Computed values

Within r2SCAN, ScW₂Re₃B₄ (Pmmm) is found to have a mass per unit volume of 14.71 g/cm3, a cohesive energy (E_coh) of 7.05 eV per atom and a density of states at the Fermi level of 0.48 per eV per atom.

Sr(OH)Cl·2H₂O (Cm) was studied in r2SCAN+rVV10, where its mass per unit volume equals 2.31 g/cm3 and its cohesive energy (E_coh) equals 3.91 eV per atom.

Experimentally, Ni2B (CuAl2 type, I4/mcm) has a density of 7.9 g/cm³. Within r2SCAN, Ni₂B (I4/mcm) (no spin) is found to have a mass per unit volume of 8.32 g/cm3, a cohesive energy (E_coh) of 5.45 eV per atom and a density of states at the Fermi level of 0.57 per eV per atom.

Within r2SCAN, Ti₄TaMn₂Si (I4/mcm) is found to have a mass per unit volume of 6.71 g/cm3, a decomposition energy (negative if stable) of 101 meV per atom, a cohesive energy (E_coh) of 4.96 eV per atom and a density of states at the Fermi level of 0.86 per eV per atom.

Within r2SCAN+rVV10, HgBeF₄ (Fddd) is found to have a mass per unit volume of 6.44 g/cm3, a decomposition energy (negative if stable) of 20 meV per atom and a cohesive energy (E_coh) of 3.93 eV per atom.

Te2S3 (Pnma) was studied in r2SCAN+rVV10, where its mass per unit volume equals 4.36 g/cm3 and its cohesive energy (E_coh) equals 2.70 eV per atom.

BaZrSe₃ (Pnma) was studied in r2SCAN, where its mass per unit volume equals 5.42 g/cm3, its decomposition energy (negative if stable) equals 22 meV per atom and its cohesive energy (E_coh) equals 4.99 eV per atom.

CaOsSi (P4/nmm) was studied in r2SCAN, where its mass per unit volume equals 7.07 g/cm3, its decomposition energy (negative if stable) equals -31 meV per atom, its cohesive energy (E_coh) equals 5.50 eV per atom and its density of states at the Fermi level equals 0.38 per eV per atom.

Li₆Co₃I₁₄ (P-1) was studied in r2SCAN+rVV10, where its mass per unit volume equals 4.91 g/cm3, its decomposition energy (negative if stable) equals 41 meV per atom and its cohesive energy (E_coh) equals 2.72 eV per atom.

TaIr₇ (Fm-3m) was studied in r2SCAN, where its mass per unit volume equals 21.81 g/cm3, its decomposition energy (negative if stable) equals 44 meV per atom, its cohesive energy (E_coh) equals 7.56 eV per atom and its density of states at the Fermi level equals 0.75 per eV per atom.

Within r2SCAN+U, Li₂Fe₂WO₈ (P1) is found to have a mass per unit volume of 5.72 g/cm3 and a decomposition energy (negative if stable) of 124 meV per atom.

Within r2SCAN, Sc₄MgAl₈ (R3m) is found to have a mass per unit volume of 2.90 g/cm3, a decomposition energy (negative if stable) of 143 meV per atom, a cohesive energy (E_coh) of 3.93 eV per atom and a density of states at the Fermi level of 0.60 per eV per atom.

Within r2SCAN, KMnNi2P2 (P-3m1) is found to have a mass per unit volume of 4.52 g/cm3, a decomposition energy (negative if stable) of 47 meV per atom, a cohesive energy (E_coh) of 3.93 eV per atom and a density of states at the Fermi level of 0.34 per eV per atom.

Within r2SCAN+rVV10, NaAlGeSe₄ (I-4) is found to have a mass per unit volume of 3.94 g/cm3, a decomposition energy (negative if stable) of 7 meV per atom and a cohesive energy (E_coh) of 3.64 eV per atom.

Within PBE, MgPt (Pm-3m) is found to have a mass per unit volume of 11.45 g/cm3, a cohesive energy (E_coh) of 4.34 eV per atom and a density of states at the Fermi level of 0.48 per eV per atom.

LiNiSn (P4/nmm) was studied in r2SCAN, where its mass per unit volume equals 5.70 g/cm3, its decomposition energy (negative if stable) equals 94 meV per atom, its cohesive energy (E_coh) equals 3.39 eV per atom and its density of states at the Fermi level equals 0.46 per eV per atom.

RhTe₃ (Im-3) was studied in r2SCAN+rVV10, where its mass per unit volume equals 7.36 g/cm3, its cohesive energy (E_coh) equals 3.51 eV per atom and its density of states at the Fermi level equals 0.519 per eV per atom.

CoScF₆ (P-1) was studied in r2SCAN+U, where its mass per unit volume equals 3.39 g/cm3 and its decomposition energy (negative if stable) equals 13 meV per atom.

Within r2SCAN+rVV10, AgTcF₇ (P-1) is found to have a mass per unit volume of 4.49 g/cm3 and a cohesive energy (E_coh) of 3.74 eV per atom.

Eu₂RuGe (Amm2) was studied in r2SCAN, where its mass per unit volume equals 7.86 g/cm3, its decomposition energy (negative if stable) equals 133 meV per atom, its cohesive energy (E_coh) equals 4.02 eV per atom and its density of states at the Fermi level equals 0.95 per eV per atom.

Within r2SCAN, Y₄In₂O (I4/mmm) is found to have a mass per unit volume of 5.66 g/cm3, a decomposition energy (negative if stable) of 49 meV per atom, a cohesive energy (E_coh) of 4.74 eV per atom and a density of states at the Fermi level of 0.17 per eV per atom.

MnCoB (Pmma) was studied in r2SCAN, where its mass per unit volume equals 7.45 g/cm3, its decomposition energy (negative if stable) equals -64 meV per atom, its cohesive energy (E_coh) equals 5.09 eV per atom and its density of states at the Fermi level equals 0.34 per eV per atom.

Rb3InSn4 (Cmcm) was studied in r2SCAN, where its mass per unit volume equals 3.99 g/cm3, its decomposition energy (negative if stable) equals 49 meV per atom and its cohesive energy (E_coh) equals 2.48 eV per atom.

Within r2SCAN+rVV10, TlPbBrCl₂ (Cmcm) is found to have a mass per unit volume of 6.01 g/cm3, a decomposition energy (negative if stable) of 41 meV per atom and a cohesive energy (E_coh) of 3.14 eV per atom.

La₄Mn (P-3m1) was studied in r2SCAN, where its mass per unit volume equals 5.87 g/cm3, its cohesive energy (E_coh) equals 3.68 eV per atom and its density of states at the Fermi level equals 0.77 per eV per atom.

Ti2Pt6B (Fm-3m) was studied in r2SCAN, where its mass per unit volume equals 16.02 g/cm3 and its cohesive energy (E_coh) equals 6.15 eV per atom.

Experimentally, CaBr2·6H2O (P321) has a density of 2194 kg/m³ (297 K). Within r2SCAN+D3, CaBr₂·6H₂O (P321) is found to have a mass per unit volume of 2.32 g/cm3 and a decomposition energy (negative if stable) of -6 meV per atom.

NiHf2S4 (C2/m) was studied in r2SCAN, where its mass per unit volume equals 7.16 g/cm3, its decomposition energy (negative if stable) equals 106 meV per atom, its cohesive energy (E_coh) equals 5.61 eV per atom and its density of states at the Fermi level equals 0.20 per eV per atom.

Nb2InB2 (P4/mbm) was studied in r2SCAN, where its mass per unit volume equals 8.13 g/cm3, its decomposition energy (negative if stable) equals 465 meV per atom, its cohesive energy (E_coh) equals 5.74 eV per atom and its density of states at the Fermi level equals 0.55 per eV per atom.

As measured, Gd2Fe17 (R-3m) has a density of 8.023 g/cm³ (Th2Zn17 type, X-ray density). Within PBE, rhombohedral Gd2Fe17 (R-3m) is found to have a mass per unit volume of 8.17 g/cm3, a decomposition energy (negative if stable) of 25 meV per atom, a cohesive energy (E_coh) of 4.78 eV per atom and a density of states at the Fermi level of 1.05 per eV per atom.

Within PBE, BaMgAu (Pnma) is found to have a mass per unit volume of 6.63 g/cm3, a decomposition energy (negative if stable) of -30 meV per atom, a cohesive energy (E_coh) of 2.71 eV per atom and a density of states at the Fermi level of 0.79 per eV per atom.

YWB2 (Pnma) was studied in PBE, where its mass per unit volume equals 9.25 g/cm3, its decomposition energy (negative if stable) equals 50 meV per atom, its cohesive energy (E_coh) equals 6.69 eV per atom and its density of states at the Fermi level equals 0.46 per eV per atom.